Computed values

1. Pt<sub>2</sub>AgB (space group P-3m1, No. 164): r²SCAN (remark: without LO-TO splitting) maximum zone-center phonon frequency (no LO-TO splitting) 496 cm^-1
2. A15-type V<sub>3</sub>Ge, under uniaxial strain of -1.5% in the [001] direction, other dimensions fixed: GGA-PBEsol (remark: without LO-TO splitting) maximum zone-center phonon frequency (no LO-TO splitting) 299 cm^-1
3. Ca<sub>4</sub>AlAs (space group P4/mmm, No. 123): PET-OMat-S (machine-learned potential) (remark: without LO-TO splitting) maximum zone-center phonon frequency (no LO-TO splitting) 223 cm^-1
4. Cu<sub>2</sub>AlBS<sub>4</sub> (space group I-4, No. 82), +0.8% isotropic strain within the (001) plane: SevenNet-0 (machine-learned potential) (remark: without LO-TO splitting) maximum zone-center phonon frequency (no LO-TO splitting) 549 cm^-1
5. Nb<sub>5</sub>VMo<sub>2</sub> (space group C2, No. 5), ε_[100] = -4.5%, uniaxial: r²SCAN (remark: without LO-TO splitting) maximum zone-center phonon frequency (no LO-TO splitting) 258 cm^-1
6. Mg2YAs2 (space group P-3m1): HSE (remark: without LO-TO splitting) maximum zone-center phonon frequency (no LO-TO splitting) 287 cm^-1
7. HfZr<sub>5</sub>Rh<sub>4</sub>Cu<sub>2</sub> (space group I4mm, No. 107), (110)-plane biaxial strain: +4.5%, cell clamped out of plane: r²SCAN (remark: without LO-TO splitting) maximum zone-center phonon frequency (no LO-TO splitting) 181 cm^-1
8. CsRbH<sub>4</sub>N<sub>2</sub> (space group Pm, No. 6), -3% isotropic strain within the (001) plane: r²SCAN (remark: without LO-TO splitting) maximum zone-center phonon frequency (no LO-TO splitting) 3440 cm^-1
9. GaAl<sub>3</sub>N<sub>2</sub>P<sub>2</sub> (space group P3m1, No. 156): r²SCAN (remark: without LO-TO splitting) maximum zone-center phonon frequency (no LO-TO splitting) 717 cm^-1
10. Nb<sub>2</sub>SnS<sub>3</sub>Se<sub>3</sub> (space group P3m1, No. 156): rVV10 (remark: without LO-TO splitting) maximum zone-center phonon frequency (no LO-TO splitting) 349 cm^-1
11. ordered Mg<sub>0.5</sub>Zn<sub>0.5</sub>O (space group R3m, No. 160), +2% isotropic strain within the (0001) plane: GGA-PBEsol (remark: without LO-TO splitting) maximum zone-center phonon frequency (no LO-TO splitting) 529 cm^-1
12. Al<sub>6</sub>As<sub>5</sub>Sb (space group C222, No. 21), at 2 gigapascals: r²SCAN (remark: without LO-TO splitting) maximum zone-center phonon frequency (no LO-TO splitting) 395 cm^-1
13. LiSrSb (space group P4/nmm, No. 129): r²SCAN (remark: without LO-TO splitting) maximum zone-center phonon frequency (no LO-TO splitting) 356 cm^-1
14. CoNi<sub>3</sub>Pd<sub>2</sub> (space group P3m1, No. 156), fixed CoNi<sub>3</sub>Cu<sub>2</sub> cell: r²SCAN (remark: without LO-TO splitting) maximum zone-center phonon frequency (no LO-TO splitting) 357 cm^-1
15. HBr phase III (space group Cmc21), at 0.5 GPa: rVV10 (remark: without LO-TO splitting) maximum zone-center phonon frequency (no LO-TO splitting) 2167 cm^-1
16. hexagonal delafossite YCuO<sub>2</sub>, shear strain of +3.6% between the [11-20] and [1-100] directions: r²SCAN (remark: without LO-TO splitting) maximum zone-center phonon frequency (no LO-TO splitting) 734 cm^-1
17. Ti<sub>3</sub>InN (space group Pm-3m, No. 221), under uniaxial strain of +4.5% in the [001] direction, other dimensions fixed: r²SCAN (remark: without LO-TO splitting) maximum zone-center phonon frequency (no LO-TO splitting) 554 cm^-1
18. NbVAu2 (space group P4/mmm), +1.5% biaxial strain in the (110) plane: optB88-vdW (remark: without LO-TO splitting) maximum zone-center phonon frequency (no LO-TO splitting) 191 cm^-1
19. D022 NbGa<sub>3</sub>: GGA-PBEsol (remark: without LO-TO splitting) maximum zone-center phonon frequency (no LO-TO splitting) 250 cm^-1
20. AgC<sub>2</sub>N<sub>3</sub> (space group Pnma, No. 62): r²SCAN (remark: without LO-TO splitting) maximum zone-center phonon frequency (no LO-TO splitting) 2353 cm^-1
21. Al<sub>4</sub>NPSbAs (space group I-4, No. 82): GGA-PBEsol (remark: without LO-TO splitting) maximum zone-center phonon frequency (no LO-TO splitting) 592 cm^-1
22. BaSn<sub>2</sub>Te<sub>3</sub> (space group P-3m1, No. 164): r²SCAN (remark: without LO-TO splitting) maximum zone-center phonon frequency (no LO-TO splitting) 131 cm^-1
23. Ba<sub>2</sub>ScO<sub>3</sub>Cl (space group P4/nmm, No. 129): GGA-PBEsol (remark: without LO-TO splitting) maximum zone-center phonon frequency (no LO-TO splitting) 613 cm^-1
24. ScZr<sub>2</sub>MgN (space group P4/mmm, No. 123), (001)-plane biaxial strain: +2.4%, cell clamped out of plane: HISS (remark: without LO-TO splitting) maximum zone-center phonon frequency (no LO-TO splitting) 514 cm^-1